spin-polarized r2SCAN+rVV10 on geometries relaxed without spin run on ferroelectric Pca2_1 Hf0.5Zr0.5O2(001) film sandwiched between Ti-terminated TiN(111) electrodes under short-circuit conditions, 8 cation planes thick, ordered alloy, rock-salt TiN strained to fit the film, abrupt single-domain model, polarization counted from cubic fluorite, with 1/2 O removed and 1/2 F added for each outermost cation at its top interface, polarized toward the top interface (remark: the same calculation in HSE06 missed its lab check) finished: electron Schottky barrier height with polarization pointing away from the interface = 0.87 eV, electron injection barrier at the electrode to which the polarization points = 0.77 eV, p-type Schottky barrier with polarisation pointing away from the interface = 3.75 eV, hole Schottky barrier height with polarization pointing toward the interface = 3.85 eV